| formula | symmetry | case | theory | remark | result | experimental value |
|---|---|---|---|---|---|---|
| K2CsSbO4 | I-4 | - | PBEsol | - | heat of formation -1.54 eV/atom | - |
| PdIn | Pm-3m | +2.25% uniaxial strain along [111], other dimensions held | r2SCAN | without LO-TO splitting | maximum zone-center phonon frequency (no LO-TO splitting) 137 cm-1 | - |
| IBrCl2 | Cm | - | HSE06+D3(BJ) | doubtful: the cell and its end members may not have kept one structure | ΔH_mix relative to ICl (Cm) and BrCl (Cm) 17.88 meV atom⁻¹ | - |
| ordered Sn0.125Si0.875 | Cm | - | PBEsol on HSE06 bands + spin-orbit coupling | - | orientation-averaged electron mobility at 300 K 1034 cm² V⁻¹ s⁻¹; Tr(μh)/3 at T = 300 K 1651 cm² V⁻¹ s⁻¹ | - |
| ordered Ca3Mg0.5Cd1.5Ga | I4mm | - | SOGGA | - | N(E) within ~0.4 eV of EF 0.589 states/eV per atom | - |
| CoCrO3 | R-3 | - | HSE06 | - | calculated energy gap 3.60 eV | - |
| ordered Mg0.5Zn0.5S0.5Se0.5 | Pmm2 | +2% (001) biaxial strain | HSE06 | - | calculated energy gap 3.10 eV | - |
| InGaZnO4 | R3m | uniaxially strained by +1.5% along [1-100], zero transverse strain | PBEsol | - | calculated energy gap 1.11 eV | unstrained InGaZnO4 (phase not stated): band gap 3.4 eV |
| Li2ZnBr3Cl | Cm | - | PET-OMAD-S+D3(BJ) (machine-learned potential) | - | K0 20 GPa | - |
| LaRu2Si2N | I4/mmm | uniaxially strained by +1.5% along [110] | HSE06 | - | calculated energy gap 0.00 eV | - |
| MoW2N6 | C222 | under 1.5 GPa | PET-OMat-S (machine-learned potential) | - | atomic volume 20.8 A^3/atom | - |
| Zr2As | P-62m | - | LAK | - | N(E) within ~0.2 eV of EF 0.795 states/eV per atom | - |
| Hf2Pd2LiAg | Amm2 | - | MACE-MPA-0 (machine-learned potential) | - | heat of formation -0.41 eV/atom | - |
| hcp Cd | P63/mmc | under 1.5 GPa | r2SCAN | - | calculated energy gap 0.00 eV | Cd (P63/mmc) at ambient pressure: band gap 0 eV (a metal, no gap) |
| Hf2MnPd | Fm-3m | - | HISS | - | softest optical mode frequency at q = 0 (negative if unstable) 147.3 cm-1 | - |
| Au3Sn6BiSb2 | C2/m | - | HSE06 | - | calculated energy gap 0.00 eV | - |
| SrCa3Pt6Cu2 | R3m | - | PET-OMat-S (machine-learned potential) | - | heat of formation -0.80 eV/atom | - |
| ordered Y3Al0.5Ga0.5N | Fm-3m | - | PET-OMat-S (machine-learned potential) | - | atomic volume 21.6 A^3/atom | - |
| ScW5 | Cmmm | - | LDA | - | calculated energy gap 0.00 eV | - |
| NaSrIrH6 | F-43m | - | r2SCAN | - | calculated energy gap 3.75 eV | - |
| ordered YSe0.5S0.5 | R3m | - | optB88-vdW | doubtful: it includes the strain energy of another functional's geometry | heat of formation -2.07 eV/atom | - |
| YScZnIn | F-43m | on the lattice of YScAgIn | MGGAC | - | calculated energy gap 0.00 eV | - |
| AgCuZnSiSe4 | I-4 | - | r2SCAN | - | softest optical mode frequency at q = 0 (negative if unstable) 47.24 cm-1 | - |
| RbScF2BrCl | I4/mmm | - | PET-MAD-S 1.6 (machine-learned potential) | - | heat of formation -3.16 eV/atom | - |